DFT results

We ran PBEsol on r2SCAN geometries on yttrium diffusing by the vacancy mechanism in rhodium aluminide (space group Pm-3m) (on the Rh sublattice, in a pair with one Rh vacancy) (remark: not checked against measurements; may not be converged with the cell's size) and found that its solute-vacancy binding energy (positive if they attract) is 0.36 eV.

When Mg/Ir(100), single adatom at a close-packed step is calculated with transition-state theory on PBEsol with r2SCAN+rVV10's prefactor (remark: the same calculation in r2SCAN+rVV10 missed its lab check on barriers), the rate per path of descending the step by a hop (25 °C) is 0.00013 s⁻¹, the rate per path of descending the step by a hop (100 °C) is 0.29 s⁻¹, the rate per path of descending the step by a hop (250 °C) is 1900 s⁻¹ and the rate per path of descending the step by a hop (400 °C) is 240000 s⁻¹.

When the N_i–Fe_Ga center in wurtzite gallium nitride (space group P63mc) (charge +2, spin 2, about C1 symmetry, nucleus: Ga with 4 N at 1.93 to 1.96 Å, 3.2 Å from the atom with the most spin, mean of 2 alike) is calculated with PBEsol on HSE06 geometries (remark: may be spin-contaminated; the isotropic part lacks core polarization), the isotropic ⁶⁹Ga hyperfine coupling a is 11.7 MHz and the axial ⁶⁹Ga hyperfine coupling b (A∥ = a + 2b) is 1.78 MHz.

We ran r²SCAN on a recoiling B atom in BN (space group F-43m) (bonded to 4 N, 184-atom cell at 0 K, kicked along [0.27 -0.77 1], 48° from pointing at a bonded neighbour, on a line that passes 0.6 Å from the B atom 2.5 Å ahead, one trajectory after a recoil of 117 eV) (remark: not checked against measurements) and found that its energy stored in the relaxed damage is 15.50 eV.